Calculated properties

Task: estimate the HSE12s result for the (100) surface of Ga2BN3 (Imm2) (5.9 Å film).
Answer: electron affinity 2.99 eV

Task: estimate the vdW-DF2 result for Sr2Bi2O2Te3 (0 1 0) (C2/m) (film thickness 8.5 Å).
Answer: electron affinity 3.74 eV

Task: estimate the HSE06 hybrid DFT result for the (100) surface of Pb4SnSe2Te3 (I4mm) (8.9 Å film).
Answer: electron affinity 3.70 eV

Task: estimate the WC result for the (10-11) surface of InSnBr3 (R-3) (12.8 Å film).
Answer: electron affinity 3.34 eV

Task: estimate the TASK result for the (110) surface of Li2CaBr4 (C2/m) (4.0 Å film).
Answer: electron affinity 0.69 eV

Task: estimate the DFT (PBEsol) result for the (100) surface of NaLaTiO4 (P4/nmm) (9.4 Å film).
Answer: electron affinity 2.30 eV

Task: estimate the PBEsol+D3 result for a 2D sheet of InSiS3.
Answer: electron affinity 4.23 eV

Q: What does vdW-DF3-opt2 give for CaGeO3 perovskite (1 0 0) (Pnma) (film thickness 5.3 Å)?
A: The electron affinity is 3.17 eV.

Q: What does HSE06 hybrid DFT give for Ga2Al2NP3 (11-20) (P3m1) (film thickness 5.5 Å)?
A: The electron affinity is 4.01 eV.

Task: estimate the HSE06 hybrid DFT result for ordered Mg0.5Cd0.5S0.75Te0.25 (11-20) (R3m) (film thickness 6.3 Å).
Answer: electron affinity 3.42 eV

Q: What does HSE06+D3(BJ) give for a 2D sheet of InAlSe3 (R3m) (1-layer slab) (remark: doubtful)?
A: The electron affinity is 5.15 eV.

Task: estimate the HISS result for ordered Hg0.2Zn0.8S0.6Se0.4 (1 0 0) (Imm2) (film thickness 5.9 Å).
Answer: electron affinity 3.62 eV

Q: What does HSE06 hybrid DFT give for the (010) surface of Ga2PSb (Cm) (8.2 Å film)?
A: The electron affinity is 3.81 eV.

Task: estimate the DFT-LDA result for ordered In0.8Ga0.2As0.4Sb0.6 (0 1 0) (Imm2) (film thickness 8.9 Å).
Answer: electron affinity 4.39 eV

Task: estimate the r2SCAN+rVV10 result for a 2D sheet of ordered Hf0.25Zr0.5Ti0.25S2 (Pm) (1-layer slab).
Answer: electron affinity 5.59 eV

Task: estimate the MS1 result for Y2ScIn3Se6 (0 1 0) (C2/m) (film thickness 18.0 Å).
Answer: electron affinity 2.84 eV

Task: estimate the DFT (PBEsol) result for Cd2ZnS2Te (0 1 0) (Cm) (film thickness 6.2 Å).
Answer: electron affinity 3.85 eV

Task: estimate the r2SCAN meta-GGA result for ordered In0.25Ga0.5Al0.25P (11-20) (P3m1) (film thickness 3.9 Å).
Answer: electron affinity 3.70 eV

Task: estimate the HSE06 hybrid DFT result for the (11-20) surface of InAl3As2Sb2 (R3m) (4.3 Å film).
Answer: electron affinity 3.49 eV

Task: estimate the HSE06 hybrid DFT result for AgBi2O3F (0 1 0) (P21/m) (film thickness 5.3 Å).
Answer: electron affinity 2.80 eV

Q: What does TASK give for the (100) surface of SrSeO4 (Cmcm) (11.2 Å film)?
A: The electron affinity is 1.83 eV.

Task: estimate the DFT-LDA result for a 2D sheet of Pt3SeS5 (Cm) (1-layer slab) (remark: doubtful).
Answer: electron affinity 4.62 eV

Task: estimate the rev-vdW-DF2 result for Mg2TaN3 (1 0 0) (Cmc21) (film thickness 5.1 Å).
Answer: electron affinity 2.47 eV

Q: What does rMS-RPBEl give for CsHS (1 0 1) (I4/m) (film thickness 6.0 Å)?
A: The electron affinity is 0.83 eV.